Calculated properties

According to DFT (PBEsol), In$_{2}$Ga$_{2}$N$_{3}$As (Cm, monoclinic) has a bulk modulus of 108 GPa.
According to DFT (r2SCAN), the (11$\bar{2}$0) surface of TaNbCN (P3m1, trigonal) (film 8.9 angstroms in thickness) has a calculated band gap of 0.00 eV.
According to hybrid DFT (HSE06), the (010) surface of La$_{3}$NiSi$_{3}$ (Imm2, orthorhombic) (film 6.5 angstroms in thickness) (remark: doubtful: it includes the strain energy of another functional's geometry) has a surface energy of 1.43 J/m2.
According to DFT (PBEsol), SrMnIrP$_{2}$ (I$\bar{4}$m2, tetragonal) has an elastic constant C33 of 85.76 GPa, an elastic constant C44 of 44.07 GPa, a Poisson's ratio (Hill average) of 0.257, a longitudinal speed of sound in a polycrystal of 4.698 km/s, a transverse speed of sound in a polycrystal of 2.687 km/s and an elastic Debye temperature of 343.5 K.
At the hybrid DFT (HSE06) level, Mn$_{5}$CuGe$_{2}$ (Amm2, orthorhombic) (remark: doubtful) shows a volume of 16.0 Å³/atom.
According to HSE06+D3(BJ), Mo$_{2}$S$_{2}$SeTe (Pm, monoclinic) has a calculated smallest direct gap of 1.708 eV and a hole mass (harmonic mean over directions) of 0.990 m_e.
According to hybrid DFT (HSE06), the (010) surface of Y6RhZn5 (Cmmm) (22.2 Å film) (remark: doubtful: it includes the strain energy of another functional's geometry) has a surface energy of 1.19 J/m2.
According to PBEsol+DMFT, FeCo2Ni2 (R-3m) has a largest lasting moment of a d shell in the paramagnet of 1.776 μB and a largest instantaneous moment of a d shell of 2.363 μB.
According to DFT (PBEsol), an Al$_\text{Ga}^{0}$ center (site 1 of 2) in Ga$_{2}$AlP$_{3}$ (Cc, monoclinic) (48-atom cell, chemical potentials of the pure elements) has a defect formation energy of -0.34 eV.
According to DFT (PBEsol), the (100) surface of Be$_{2}$Zn$_{3}$SSe$_{4}$ (I$\bar{4}$m2, tetragonal) (film 5.7 angstroms in thickness) has an electron affinity of 4.13 eV.
According to DFT (PBEsol), the (100) surface of Ba$_{4}$SbTe$_{2}$Br (I4/mmm, tetragonal) (film 3.4 angstroms in thickness) has an electron affinity of 2.19 eV.
According to DFT (PBEsol), the (100) surface of MgMnSi (P4/nmm, tetragonal) (film 9.5 angstroms in thickness) has a net moment of 0.65 μB/atom.